Computed values

CuAg2In4 (space group C2/m)
functional: r2SCAN
mean atoms-in-molecules (AIM) basin volume for Cu: 15.7 Å³
mean atoms-in-molecules (AIM) basin volume for Ag: 20.1 Å³
mean atoms-in-molecules (AIM) basin volume for In: 23.0 Å³

orthorhombic Al5Hf2Ni3 (space group Cmc2_1)
functional: r2SCAN
mean atoms-in-molecules (AIM) basin volume for Hf: 14.6 Å³
mean atoms-in-molecules (AIM) basin volume for Ni: 24.4 Å³
mean atoms-in-molecules (AIM) basin volume for Al: 9.2 Å³